Computed values

* H/Si(110) (H-capped everywhere but the reacting site), band of the bend of H bonded to Ge and Si (the higher in wavenumber of 2 such; one mode per cell) at the reacting site after the step GeH3* → GeH* + H2(g) (at two bonded surface atoms (Si-GeH3 and Si-H)), cell area 1.3 nm²: rev-vdW-DF2 (remark: not checked against measurements; the product may have lower forms) surface-normal component of the infrared intensity per cell 2.9 km/mol
* α-cristobalite SiO2(101) with 4.9 NH2 per nm², band of the Si-N stretch of NH bonded to Hf and Si (mixed with the motion of the slab's own bonds; bend of NH bonded to Hf and Si; one mode per cell) at the reacting site after the step N-H* + Hf(NEtMe)4 → N-Hf(NEtMe)3* + HNEtMe, 1.6 nm² cell: rev-vdW-DF2 (remark: not checked against measurements; one of several forms of this termination; the product may have lower forms) surface-normal component of the infrared intensity per cell 160 km/mol